| crystal | space group | case | observed | method | result |
|---|---|---|---|---|---|
| MgMoN2 | R-3m | on the lattice of MgTiN2 | - | PBEsol | second-order elastic constant C13 169.1 GPa; second-order elastic constant C33 441.0 GPa; second-order elastic constant C44 155.7 GPa; Hill-averaged Poisson ratio 0.243; longitudinal sound speed in the polycrystalline material 8.469 km s⁻¹; S-wave velocity of the polycrystalline material 4.932 km s⁻¹ |
| Co4Ga3Ge | R-3m | on the lattice of Co4Ga3Sn | - | r2SCAN | second-order elastic constant C13 81.19 GPa; second-order elastic constant C33 193.0 GPa; second-order elastic constant C44 56.21 GPa; max. atomic spin moment m_s 0.856 μ_B; Hill-averaged Poisson ratio 0.298; longitudinal sound speed in the polycrystalline material 4.882 km s⁻¹ |
| HfTiZr4In4 | P4/m | - | - | PBEsol | second-order elastic constant C13 84.77 GPa; second-order elastic constant C33 139.5 GPa; second-order elastic constant C44 86.31 GPa; max. atomic spin moment m_s 0.815 μ_B; Hill-averaged Poisson ratio 0.269; longitudinal sound speed in the polycrystalline material 4.820 km s⁻¹ |
| MnRu2In3 | P4/mmm | - | - | r2SCAN | second-order elastic constant C13 100.3 GPa; second-order elastic constant C33 203.2 GPa; second-order elastic constant C44 79.21 GPa; max. atomic spin moment m_s 3.776 μ_B; local orbital moment on the most magnetic species 0.018 μ_B; Hill-averaged Poisson ratio 0.284 |
| SnSe | P-6m2 | - | SnSe (Pnma): Poisson's ratio = 0.37 (ultrasonic pulse echo), transverse speed of sound = 1250 m/s (ultrasonic pulse echo); SnSe (α, Pnma): longitudinal speed of sound = 2717 m/s | PBEsol | second-order elastic constant C13 45.03 GPa; second-order elastic constant C33 137.0 GPa; second-order elastic constant C44 19.46 GPa; Hill-averaged Poisson ratio 0.366; longitudinal sound speed in the polycrystalline material 3.247 km s⁻¹; S-wave velocity of the polycrystalline material 1.494 km s⁻¹ |
| AlB2-type MoB2 | - | - | - | r2SCAN | second-order elastic constant C13 235.4 GPa; second-order elastic constant C33 400.3 GPa; second-order elastic constant C44 158.5 GPa; Hill-averaged Poisson ratio 0.268; longitudinal sound speed in the polycrystalline material 8.554 km s⁻¹; S-wave velocity of the polycrystalline material 4.818 km s⁻¹ |
| RuPb2 | P4/mmm | - | - | LDA | second-order elastic constant C13 37.94 GPa; second-order elastic constant C33 124.9 GPa; second-order elastic constant C44 5.19 GPa; Hill-averaged Poisson ratio 0.392 |
| Ta2MnPd9 | P4/mmm | - | - | PBEsol | second-order elastic constant C13 164.4 GPa; second-order elastic constant C33 294.1 GPa; second-order elastic constant C44 119.8 GPa; max. atomic spin moment m_s 4.198 μ_B; Hill-averaged Poisson ratio 0.303; longitudinal sound speed in the polycrystalline material 5.144 km s⁻¹ |
| Mg2PdAl | P4/mmm | - | - | r2SCAN | second-order elastic constant C13 76.49 GPa; second-order elastic constant C33 109.9 GPa; second-order elastic constant C44 69.56 GPa; Hill-averaged Poisson ratio 0.315 |
| Co3Ni2 | P4/mmm | - | - | PBEsol | second-order elastic constant C13 184.6 GPa; second-order elastic constant C33 342.9 GPa; second-order elastic constant C44 169.7 GPa; max. atomic spin moment m_s 1.715 μ_B; Hill-averaged Poisson ratio 0.284; longitudinal sound speed in the polycrystalline material 6.535 km s⁻¹ |
| In3ScO6 | R-3 | - | - | r2SCAN | second-order elastic constant C13 130.5 GPa; second-order elastic constant C33 216.2 GPa; second-order elastic constant C44 67.74 GPa; Hill-averaged Poisson ratio 0.330; longitudinal sound speed in the polycrystalline material 6.378 km s⁻¹; S-wave velocity of the polycrystalline material 3.213 km s⁻¹ |
| L10 VRh | - | - | - | PBEsol | second-order elastic constant C13 187.5 GPa; second-order elastic constant C33 410.3 GPa; second-order elastic constant C44 134.4 GPa; Hill-averaged Poisson ratio 0.315; longitudinal sound speed in the polycrystalline material 6.466 km s⁻¹; S-wave velocity of the polycrystalline material 3.361 km s⁻¹ |
| Ni9ZnBi2 | P4/mmm | on the lattice of Ni9ZnSb2 | - | PBEsol | second-order elastic constant C13 187.3 GPa; second-order elastic constant C33 285.9 GPa; second-order elastic constant C44 110.0 GPa; max. atomic spin moment m_s 0.196 μ_B; Hill-averaged Poisson ratio 0.330; longitudinal sound speed in the polycrystalline material 5.376 km s⁻¹ |
| Sr3Mg2Ag2P4 | P-3m1 | - | - | r2SCAN | second-order elastic constant C13 28.87 GPa; second-order elastic constant C33 94.52 GPa; second-order elastic constant C44 39.96 GPa; Hill-averaged Poisson ratio 0.219; longitudinal sound speed in the polycrystalline material 5.274 km s⁻¹; S-wave velocity of the polycrystalline material 3.164 km s⁻¹ |
| BeCd2Se2Te | P3m1 | - | - | r2SCAN | second-order elastic constant C13 36.07 GPa; second-order elastic constant C33 104.7 GPa; second-order elastic constant C44 16.56 GPa; Hill-averaged Poisson ratio 0.334; longitudinal sound speed in the polycrystalline material 3.857 km s⁻¹; S-wave velocity of the polycrystalline material 1.928 km s⁻¹ |
| LiAg2SbSe4 | P-42m | - | - | AM05 | second-order elastic constant C13 4.86 GPa; second-order elastic constant C33 20.08 GPa; second-order elastic constant C44 3.48 GPa; Hill-averaged Poisson ratio 0.325; longitudinal sound speed in the polycrystalline material 1.980 km s⁻¹; S-wave velocity of the polycrystalline material 1.009 km s⁻¹ |